Sr2NpHfS6 in P21/c
functional: r2SCAN meta-GGA
theoretical smallest direct band-gap energy Eg,dir: 1.39 eV
bandgap calculated with spin–orbit coupling (SOC): 1.22 eV

Na14Fe2O9 in P-1
functional: r2SCAN+U
theoretical smallest direct band-gap energy Eg,dir: 0.44 eV

C₁₂H₂₂N₄ in P1̄
functional: HSE06 hybrid DFT
theoretical smallest direct band-gap energy Eg,dir: 4.15 eV
bandgap calculated with spin–orbit coupling (SOC): 4.15 eV

SnIn₂MnCl₆ in R3̄
functional: HSE06 hybrid DFT
theoretical smallest direct band-gap energy Eg,dir: 3.37 eV
bandgap calculated with spin–orbit coupling (SOC): 3.21 eV

PbN₂Cl₂ in C2/m
functional: HSE06 hybrid DFT
theoretical smallest direct band-gap energy Eg,dir: 4.65 eV
bandgap calculated with spin–orbit coupling (SOC): 3.49 eV
theoretical spin-orbit-corrected direct band-gap energy: 4.15 eV

PdLa₂Te₃ in Pnma
functional: HSE06 hybrid DFT
theoretical smallest direct band-gap energy Eg,dir: 0.67 eV
bandgap calculated with spin–orbit coupling (SOC): 0.59 eV
theoretical spin-orbit-corrected direct band-gap energy: 0.62 eV

Ca₃Cs₂Cl₈ in C2/m
functional: HSE06 hybrid DFT
theoretical smallest direct band-gap energy Eg,dir: 6.69 eV
bandgap calculated with spin–orbit coupling (SOC): 6.57 eV

GdNiSO₇H₃ in Pnma
functional: HSE06 hybrid DFT
theoretical smallest direct band-gap energy Eg,dir: 5.65 eV

KBN₂H₆ in P2₁
functional: HSE06 hybrid DFT
theoretical smallest direct band-gap energy Eg,dir: 5.99 eV
bandgap calculated with spin–orbit coupling (SOC): 5.99 eV

FeCu₄BiPbS₆ in Pmc2₁
functional: HSE06 hybrid DFT
theoretical smallest direct band-gap energy Eg,dir: 1.49 eV
bandgap calculated with spin–orbit coupling (SOC): 1.31 eV

IrBr₂Cl₆ in C2/c
functional: HSE06 hybrid DFT
theoretical smallest direct band-gap energy Eg,dir: 0.98 eV

thortveitite (Sc2Si2O7) in C2/m
functional: GW (G0W0@r2SCAN)
theoretical smallest direct band-gap energy Eg,dir: 8.00 eV
spectral weight of the quasiparticle peak at the VBM: 0.79
renormalisation factor Z at the conduction-band minimum: 0.80

C16H16O5 in P21
functional: HSE06 hybrid DFT
theoretical smallest direct band-gap energy Eg,dir: 4.11 eV
bandgap calculated with spin–orbit coupling (SOC): 4.08 eV

VCe₂Cs₂Se₆ in C2/m
functional: r2SCAN+rVV10
theoretical smallest direct band-gap energy Eg,dir: 0.34 eV

PuAgSr₂O₆ in C2/m
functional: r2SCAN meta-GGA
theoretical smallest direct band-gap energy Eg,dir: 1.13 eV
bandgap calculated with spin–orbit coupling (SOC): 0.77 eV

C₈H₁₄S₄ in P1̄
functional: HSE06 hybrid DFT
theoretical smallest direct band-gap energy Eg,dir: 4.78 eV
bandgap calculated with spin–orbit coupling (SOC): 4.77 eV